When TiMoTe4 [P-6m2] is calculated with DFT (PBE) (remark: doubtful: it includes the strain energy of another functional's geometry), the formation energy is -0.4 eV atom⁻¹.

When monoclinic Fe7Rh4Ni3 [Pm, No. 6] is calculated with RPBE (remark: doubtful: it includes the strain energy of another functional's geometry), the formation energy is 0.0 eV atom⁻¹.

When trigonal ZrSi3O8 [P3m1, No. 156] is calculated with DFT (r2SCAN) (remark: doubtful: it includes the strain energy of another functional's geometry), the formation energy is -3.1 eV atom⁻¹.

When trigonal GaAlNSb [P3m1, No. 156] is calculated with DFT (PBEsol), the formation energy is 0.0 eV atom⁻¹.

We ran DFT (r2SCAN) on rhombohedral CdZn6Se3Te4 [R3m, No. 160] and found that its formation energy is -0.6 eV atom⁻¹.

We ran RPBE+D3 on rhombohedral AlBNAs [R3m, No. 160] (remark: doubtful: it includes the strain energy of another functional's geometry) and found that its formation energy is -0.5 eV atom⁻¹.

We ran PBE+D3(BJ) on trigonal ZrTiS2Se2 [P3m1, No. 156] and found that its formation energy is -1.4 eV atom⁻¹.

We ran PBE+D3(BJ) on hexagonal Ag2Hg [P6/mmm, No. 191] and found that its formation energy is 0.1 eV atom⁻¹.

When rhombohedral MnHgTe2 [R3m, No. 160] is calculated with DFT (PBEsol) (remark: not the ground state), the formation energy is 0.0 eV atom⁻¹.

We ran PET-OMat-S (machine-learned potential) on Pu2C3-type Lu2C3 [I-43d] and found that its formation energy is -0.3 eV atom⁻¹.

We ran DFT (PBE) on monoclinic Nb3NiSi4 [Pm, No. 6] (remark: doubtful: it includes the strain energy of another functional's geometry) and found that its formation energy is -0.4 eV atom⁻¹.

We ran WC on tetragonal PSN [P4/mmm, No. 123] (remark: doubtful: it includes the strain energy of another functional's geometry) and found that its formation energy is -2.3 eV atom⁻¹.

When MoFeCu2 [Pmmm] is calculated with WC (remark: doubtful: it includes the strain energy of another functional's geometry), the formation energy is 0.3 eV atom⁻¹.

We ran revPBE+D3(BJ) on CdSbTe3 [C2/m] (remark: doubtful: it includes the strain energy of another functional's geometry) and found that its formation energy is 0.0 eV atom⁻¹.

We ran AM05 on hexagonal YMn3Nb3Ge6 [P6mm, No. 183] (remark: doubtful: it includes the strain energy of another functional's geometry) and found that its formation energy is -0.4 eV atom⁻¹.

When tetragonal ordered In0.75Ga0.25Se [I-42m, No. 121] is calculated with DFT (PBE), the formation energy is -0.5 eV atom⁻¹.